Calculated properties

A (0001) surface slab of Mo$_{5}$W$_{2}$ (parent-cubic {111} orientation, thickness of about 13 Å, with replacement of the outermost molybdenum by tantalum) was studied in DFT-PBEsol, where its vacuum work function equals 3.70 eV.
Within DFT (LDA), Cr$_{3}$VB$_{3}$C(010) [Amm2, no. 38] (d$_{slab}$ = 7.3 Å) (remark: doubtful) is found to have a vacuum work function of 4.59 eV.